Computed values

formula  case  theory  remark  result
Cu substituting for Co at the Σ3 (112)[11̄0] symmetric tilt boundary in fluorite CoSi₂  one solute atom per 1.04 nm²  RPBE  not checked against measurements  energy of the solute at its most stable segregation site minus that on a substitutional site in bulk CoSi₂ -0.22 eV
B replacing Si at the CoSi₂(111)/w-AlN(0001̄) coincidence interface (Si-terminated CoSi₂, N-terminated AlN)  one solute atom per 1.10 nm², matched at 9:13 surface cells, rotated by 13.9°, AlN strained by 0.7% and 0.7%  RPBE  not checked against measurements; an idealized interface, with no sites tried inside the AlN; the solute relaxes over 1 Å off that site  energy of the solute at its most stable segregation site minus that on a substitutional site in bulk CoSi₂ -1.52 eV
substitution of Si by Ta at the coincidence interface formed by the Si-terminated (111) surface of CoSi₂ and the N-terminated (0001) surface of WC-type TaN  one solute atom per 0.86 nm², matched at 7:12 surface cells, rotated by 10.9°, TaN strained by -2.2% and -2.2%  DFT (PBEsol)  not checked against measurements; an idealized interface, with no sites tried inside the TaN; a lower structure may exist; the clean interface may be only metastable  energy of the solute at its most stable segregation site minus that on a substitutional site in bulk CoSi₂ -1.63 eV
Ag replacing Si at the coincidence-lattice interface between Si-terminated CoSi₂(111) and β-Si₃N₄(0001)  one solute atom per 0.49 nm², matched at 4:1 surface cells, rotated by 0°, Si3N4 strained by -1.2% and -1.2%  RPBE  not checked against measurements; an idealized interface, with no sites tried inside the Si3N4; depends on the coverage, as the cell is narrow  energy of the solute at its most stable segregation site minus that on a substitutional site in bulk CoSi₂ -0.49 eV
Si-terminated CoSi₂(111)/Si-terminated 3C-SiC(111) coincidence interface with S on the Co site  substituting for Co 1.9 Å from the interface plane, one solute atom per 1.10 nm², matched at 9:13 surface cells, rotated by 13.9°, SiC strained by 1.5% and 1.5%  r2SCAN meta-GGA  not checked against measurements; an idealized interface, with no sites tried inside the SiC  E_seg relative to a substitutional site in bulk CoSi₂ (negative if bound) -0.42 eV